## beryllium–copper neutral-atom pair in isolation, lowest-energy state found, with respect to the isolated atoms
scalar-relativistic r²SCAN results
remark: not checked against measurements
interatomic potential energy U(r) at r = 0.8 Å: 47.65 eV
interatomic potential energy U(r) at r = 0.9 Å: 28.71 eV
interatomic potential energy U(r) at r = 1 Å: 17.68 eV
interatomic potential energy U(r) at r = 1.1 Å: 10.92 eV
interatomic potential energy U(r) at r = 1.2 Å: 6.546 eV
interatomic potential energy U(r) at r = 1.3 Å: 3.598 eV

## gas-phase reaction AlMe3(PMe3) → AlMe3 + PMe3
a collision-limit estimate on ωB97M(2)//PBE0-D3(BJ) results
remark: not checked against measurements
upper limit of log10 k∞ (k∞ in s⁻¹) at 200 °C: 8.8
upper limit of log10 k∞ (k∞ in s⁻¹) at 300 °C: 10.4
upper limit of log10 k∞ (k∞ in s⁻¹) at 400 °C: 11.5

## amorphous HfO₂ bearing 6.7 fluorine atoms per square nanometer, N atom (bonded to 2 C, and to Hf of the surface) of intact adsorbed pyridine, coverage = 0.84/nm2
r²SCAN+rVV10 results
remark: one small patch, and a learned potential made the glass; the surface is metastable, as it has a lower form
shortest N–C bond length: 1.34 Å
N-C bond length (max): 1.35 Å
N(adsorbate)-Hf(surface) bond distance: 2.46 Å
height above the topmost non-hydrogen atom of the adsorbate-free surface: -1.5 Å

## AlN₂Ti (space group #141), vacancy-mediated migration of Pt, ordered compound, not a random alloy, X_N–V_N pair (X = migrating atom)
r²SCAN results
remark: not checked against measurements; activation energies built on it missed their lab check
activation energy for migration within the (001) plane: 4.00 eV
upper bound on the migration barrier for three-dimensional diffusion: 4.10 eV
highest saddle-point energy for solute jumps, relative to the most stable solute–vacancy pair: 1.74 eV